Computed values

| Compound | Theory | Remark | Log10 of the rate per molecule in s⁻¹ under 100 Pa of the co-reactant (200 °C) | Log10 of the rate per molecule in s⁻¹ under 100 Pa of the co-reactant (300 °C) | Log10 of the rate per molecule in s⁻¹ under 100 Pa of the co-reactant (400 °C) |
|---|---|---|---|---|---|
| gas-phase reaction Ti(OiPr)4 + H2O → Ti(OH)(OiPr)3 + iPrOH | transition-state theory on r2SCAN-D4//PBE0-D3(BJ) | not checked against measurements; the saddle lies below the separated products; the barrier from the reactants' complex may be much higher | 1.5 | 1.6 | 1.8 |